{"formula": "dibismuth tetroxide", "sg": "Pnna, #52", "case": "point defect Sn_{Bi} (site 1 of 2), 1 in 16", "xc": "PET-MAD-S 1.6 (machine-learned potential)", "substitution energy [eV]": -0.55}
{"formula": "intermetallic BaGa₃Al", "sg": "I4mm, #107", "xc": "MACE-MPA-0 (machine-learned potential)", "volume [Å3/atom]": 23.3}
{"formula": "Pb₃SSe₂", "sg": "P2₁/m, #11", "case": "(100) face, 14.8 Å film", "xc": "r2SCAN meta-GGA", "CBM depth below vacuum [eV]": 3.91}
{"formula": "lithium chloride", "sg": "P6₃/mmc, #194", "case": "(10-10) face, 12.3 Å film", "xc": "HSE06 hybrid DFT", "average nearest-neighbor distance ⟨dNN⟩ [Å]": 2.499, "distance between the top and bottom atomic planes of the slab [Å]": 11.16, "shortest interatomic distance [Å]": 2.445}
{"formula": "titanium gallium nitride Ti₆Ga₂N", "sg": "P4/mmm, #123", "case": "point defect Hg_{Ga}, 1 in 8", "xc": "r2SCAN meta-GGA", "N(E) within ~0.4 eV of EF [states/eV per atom]": 0.957}
{"formula": "yttrium gallium antimonide Y₁₀Ga₃Sb₃", "sg": "P-62m, #189", "case": "neutral point defect Gaᵢ, 32-atom cell", "xc": "vdW-DF2", "N(E) within ~0.4 eV of EF [states/eV per atom]": 0.854}
{"formula": "intermetallic Ca₄MgSn₃", "sg": "C2/c, #15", "case": "neutral point defect V_{Mg}, 32-atom cell, from the pure elements", "xc": "HSE06 hybrid DFT", "remark": "doubtful: it includes the strain energy of another functional's geometry", "formation energy [eV]": 1.98}
{"formula": "magnesium yttrium zirconium oxide MgY₂ZrO₆", "sg": "P2₁/c, #14", "case": "neutral point defect V_{Mg}, 40-atom cell", "xc": "DFT (PBEsol)", "theoretical maximum gap around the Fermi energy [eV]": 4.347, "theoretical HOMO-LUMO gap [eV]": 0.000}
{"formula": "ScInGaN3", "sg": "P-3m1", "case": "Ti substituting for Sc, 1 in 8", "xc": "HISS", "theoretical HOMO-LUMO gap [eV]": 2.054, "total spin moment ms of the cell [Bohr magnetons]": 1, "maximum site-projected spin moment [Bohr magnetons]": 0.784}
{"formula": "rhombohedral graphite (carbon)", "case": "point defect Li_{C}, 1 in 50", "xc": "DFT-LDA", "remark": "doubtful: it includes the strain energy of another functional's geometry", "substitution energy [eV]": 6.98}
{"formula": "TlIn4I5", "sg": "Immm", "case": "(100) surface, 9.6 Å film", "xc": "DFT (PBEsol)", "E_surf [J m⁻²]": 0.13}
{"formula": "IrPTe", "sg": "Pbca, #61", "case": "point defect N_{P}, 1 in 8", "xc": "PET-MAD-S 1.6+D3(BJ) (machine-learned potential)", "substitution energy [eV]": 3.63}
{"formula": "tungsten vanadium oxide WVO₄", "sg": "Pmn2₁, #31", "xc": "DFT (PBEsol)", "remark": "doubtful", "volume [Å3/atom]": 10.4}
{"formula": "Zn₇MgS₇Se", "sg": "P3m1, #156", "case": "neutral point defect V_{Zn} (site 2 of 7), 48-atom cell", "xc": "r2SCAN meta-GGA", "average outward relaxation of the first-neighbor shell around the defect [Å]": -0.033, "displacement d_max of the most displaced host atom [Å]": 0.196}
{"formula": "intermetallic ScNi₅", "sg": "P6/mmm, #191", "xc": "optB88-vdW+SOC", "N(E) within ~0.4 eV of EF [states/eV per atom]": 1.151, "maximum site-projected spin moment [Bohr magnetons]": 0.317, "maximum absolute local orbital moment [Bohr magnetons]": 0.022}
{"formula": "ScNa₂SbSe₃S", "sg": "Pm, #6", "xc": "DFT (PBEsol)", "avg. distance from Se to its 6 NNs [Å]": 2.877, "avg. distance from S to its 6 NNs [Å]": 2.817}